Computed values

HISS predicts that O-site vacancy in 1:5 In:Ga amorphous oxide (cation atomic ratio) (E$_F$ − E$_{CBM}$ = 0, Δμ = 0 with respect to ½O$_2$) (remark: a learned potential made the glass; not checked against measurements) has a SD of E$_{form}$ over sites (charge state +2) of 0.89 eV and a SD of E$_{form}$ over sites (charge state 0) of 0.39 eV.
a mean-field microkinetic model on RPBE//rev-vdW-DF2 (worse than guessing on published processes) gives two-step (AB) thermal ALD of Mo on single-crystal Mo(110), A = Mo(C$_6$H$_6$)(CO)$_3$, B = O$_3$ (doses: 10 Pa for 2 s then 100 Pa for 10 s, with 5 s purges) (remark: this model missed its lab check; the model has no sink for the precursor's carbon, so any that stays limits growth; no sign that the precursor is stable; saturation is unsure, as dense layers rebuild the surface; near this end, growth that counts as self-limited may still rise with the dose) a maximum deposition temperature within the ALD window, scanned from 50 to 400 °C of 175 °C.